{"formula": "rutile GeO₂ (P42/mnm) with a 4.17% Ta fraction on the Ge sublattice (1.5×10²¹ cm⁻³)", "case": "periodic dopants in the neutral charge state, lattice vectors of the r2SCAN-relaxed undoped host, spin-orbit effects omitted", "xc": "LAK on r²SCAN geometries", "remark": "not checked against measurements", "mean energy of the lowest minority-spin Ta d level in the conduction band (above the valence band edge) [eV]": 5.21, "bottom of the lowest minority-spin Ta d level in the conduction band (above the valence band edge) [eV]": 4.90, "top of the lowest minority-spin Ta d level in the conduction band (above the valence band edge) [eV]": 5.36, "filling of the lowest minority-spin Ta d level in the conduction band [%]": 0.0, "share on Ta of the lowest minority-spin Ta d level in the conduction band [%]": 53}